First-principles data

* wurtzite GaN (P63mc), Pt on Ga's site, with the pure elements as reservoirs: r²SCAN with HSE06 band edges (remark: not checked against measurements) defect formation energy E^f for a mid-gap Fermi level 5.67 eV, equilibrium charge state for a mid-gap Fermi level 0.00 e
* cubic aluminum antimonide, As_i, chemical potentials referenced to the elemental phases: HSE06 (remark: a lower state may be missing; not checked against measurements) defect formation energy E^f for a mid-gap Fermi level 2.58 eV, equilibrium charge state for a mid-gap Fermi level -1 e, formation energy at the VBM for charge state +1 2.18 eV, formation energy at the VBM for charge state 0 2.76 eV, formation energy at the VBM for charge state -1 3.46 eV
* zinc-blende aluminum arsenide (F-43m, #216), H_As, chemical potentials referenced to the elemental phases: rev-vdW-DF2 with HSE06 band edges (remark: not checked against measurements) defect formation energy E^f for a mid-gap Fermi level 3.27 eV, equilibrium charge state for a mid-gap Fermi level 0.00 e
* zinc-blende ZnSe (F-43m), interstitial Mo, with the pure elements as reservoirs: r²SCAN with HSE06 band edges (remark: a lower state may be missing; not checked against measurements) defect formation energy E^f for a mid-gap Fermi level 3.89 eV, equilibrium charge state for a mid-gap Fermi level 2 e
* zinc-blende indium phosphide (F-43m, #216), Ni_In, chemical potentials referenced to the elemental phases: rev-vdW-DF2 with HSE06 band edges (remark: not checked against measurements) defect formation energy E^f for a mid-gap Fermi level 1.35 eV, equilibrium charge state for a mid-gap Fermi level -1 e
* bixbyite indium oxide (Ia-3, #206), Ti_i, chemical potentials referenced to the elemental phases: rev-vdW-DF2 with HSE06 band edges (remark: a lower state may be missing; an unsure finite-size correction; not checked against measurements) defect formation energy E^f for a mid-gap Fermi level -4.90 eV, equilibrium charge state for a mid-gap Fermi level 4 e
* ZrSiO4 (I41/amd), Br on O's site, with the pure elements as reservoirs: HSE06 (remark: not checked against measurements) defect formation energy E^f for a mid-gap Fermi level 6.29 eV, equilibrium charge state for a mid-gap Fermi level 1 e, formation energy at the VBM for charge state +1 3.06 eV, formation energy at the VBM for charge state -1 12.86 eV
* polar orthorhombic hafnium oxide (Pca21, #29), Ru_i, chemical potentials referenced to the elemental phases: rev-vdW-DF2 with HSE06 band edges (remark: a lower state may be missing; not checked against measurements) defect formation energy E^f for a mid-gap Fermi level 5.66 eV, equilibrium charge state for a mid-gap Fermi level 2 e
* diamond cubic silicon, Bi_Si, chemical potentials referenced to the elemental phases: rev-vdW-DF2 with HSE06 band edges (remark: not checked against measurements) defect formation energy E^f for a mid-gap Fermi level 1.52 eV, equilibrium charge state for a mid-gap Fermi level 1 e
* zinc-blende gallium arsenide, Si_i, chemical potentials referenced to the elemental phases: rev-vdW-DF2 with HSE06 band edges (remark: a lower state may be missing; not checked against measurements) defect formation energy E^f for a mid-gap Fermi level 3.70 eV, equilibrium charge state for a mid-gap Fermi level 2 e
* α-quartz GeO2 (P3121), interstitial As, with the pure elements as reservoirs: rev-vdW-DF2 with HSE06 band edges (remark: a lower state may be missing; not checked against measurements) defect formation energy E^f for a mid-gap Fermi level 1.21 eV, equilibrium charge state for a mid-gap Fermi level 1 e
* tantalum(V) nitride (Cmcm, #63), La_Ta, occupying 8f with 6 N neighbours averaging 2.09 Å, pure elements as chemical-potential references: HSE06 (remark: a hybrid suits this metal reservoir poorly; not checked against measurements) defect formation energy E^f for a mid-gap Fermi level 2.71 eV, equilibrium charge state for a mid-gap Fermi level 0.00 e, formation energy at the VBM for charge state +4 -0.10 eV, formation energy at the VBM for charge state 0 2.71 eV, formation energy at the VBM for charge state -2 5.55 eV